First-principles data

La₂Ir₄GaSi₃ (space group P-4m2, tetragonal)
functional: r²SCAN
D(E_F) with spin-orbit interaction: 0.51 per eV per atom

Ti₄NiSi (space group P4/mcc, tetragonal)
functional: r²SCAN
total magnetic moment per atom: 0.00 μB per atom

vanadyl arsenate (space group Pna2₁, orthorhombic)
functional: r²SCAN
density of states effective mass for electrons: 8.3 m₀
effective DOS N_c (T = 300 K): 5.9e+20 cm^-3
energy difference between the first and second conduction bands: 0.00 eV
hole effective mass m_h*: 11 m₀
valence-band density-of-states effective mass: 15 m₀
valence band effective density of states N_v at 300 K: 1.5e+21 cm^-3

Zn₂SnSiN₄ (space group Pmn2₁, orthorhombic)
functional: r²SCAN
∂E_g/∂p: 28.0 meV/GPa
computed change in band gap per unit volumetric strain: -5.09 eV
computed direct band gap deformation potential ∂E_g,dir/∂ln V: -5.09 eV
bulk modulus under hydrostatic loading: 182 GPa

C₁₀H₅F₄MnO₂ (space group P-1, triclinic)
functional: HSE
computed energy gap: 4.76 eV

Li2ScPaTe4 (space group P2/m)
functional: r²SCAN+rVV10
D(E_F) with spin-orbit interaction: 0.42 per eV per atom

Y3Rh3InSn2 (space group Amm2)
functional: r²SCAN
remark: metallic, and in good metals electrons carry most of the heat
Pugh's ductility index (B/G): 3.30
compressional wave velocity: 4.39 km s⁻¹
shear wave velocity: 2.04 km s⁻¹
mean acoustic wave velocity: 2.29 km s⁻¹
Debye temp.: 248 K
κ_L,min: 0.62 W m⁻¹ K⁻¹

Fe(NH₃)₂PO₄ (space group P2₁/c, monoclinic)
functional: r²SCAN+U
formation energy: -1.21 eV per atom

Cs₂PuBr₄F₂ (space group C2/m, monoclinic)
functional: r²SCAN+rVV10
computed energy gap: 1.24 eV

Cs3KCdCl6 (space group R-3c)
functional: r²SCAN+rVV10
computed energy gap: 4.80 eV

NaZnCo2F8 (space group Cmmm)
functional: r²SCAN+U
formation energy: -2.46 eV per atom

GaGeV₈S₁₆ (space group P-4m2, tetragonal)
functional: r²SCAN
fully spin-polarised energy range at the top of the valence band: 0.13 eV
CBM offset between the two spin channels: 0.10 eV

C₁₀H₁₄Cu₂I₂N₄Se₂ (space group P2₁/c, monoclinic)
functional: r²SCAN+rVV10
computed smallest direct gap including spin–orbit coupling (SOC): 2.52 eV

KNaCuF₆ (space group P312, trigonal)
functional: r²SCAN
average atomic basin volume of potassium from Bader analysis: 20.5 Å³
average atomic basin volume of sodium from Bader analysis: 8.2 Å³
average atomic basin volume of copper from Bader analysis: 6.3 Å³
average atomic basin volume of fluorine from Bader analysis: 16.6 Å³

Mg₂Au₈Al (space group Immm, orthorhombic)
functional: r²SCAN
formation energy: -0.36 eV per atom

dimolybdenum nitride (space group Pbcn, orthorhombic)
functional: r²SCAN
unsigned quadrupole coupling constant (QCC) of N: 0.348 MHz
highest nuclear quadrupole resonance frequency of nitrogen: 0.340 MHz